First-principles data

| compound | symmetry | functional | share of the lattice thermal conductivity that is tunnelling between modes at 300 K by the Boltzmann equation in HSE06 [%] | ratio of the lattice thermal conductivity in HSE06 at 300 K in the best direction to that in the worst | lattice thermal conductivity in HSE06 at 300 K in the worst direction [W/(m K)] | mean width of the phonons, as a share of their frequency, in HSE06 at 300 K [%] | mean lattice thermal conductivity at 300 K by the Boltzmann equation in HSE06 [W/(m K)] |
|---|---|---|---|---|---|---|---|
| AlCu2GaS4 | I-4, no. 82 | Boltzmann equation in the hybrid HSE06 | 1.65 | 1.01 | 6.90 | 2.6 | 6.92 |